* trigonal ordered Cd0.5Zn0.5Te [P3m1]: GW (G₀W₀@PBE) theoretical band gap 1.60 eV
* trigonal AlCuAg [P3m1], P = 3 GPa: PBEsol (remark: without LO-TO splitting) highest zone-center phonon frequency 309 cm-1
* trigonal ordered MoS0.25Se1.75 [P3m1]: optB88-vdW hole mass (harmonic mean over directions) 1.077 m_e
* Cd2FeClBr5 [P3m1], -2.25% biaxial strain in the (0001) plane: HSE06 theoretical band gap 0.00 eV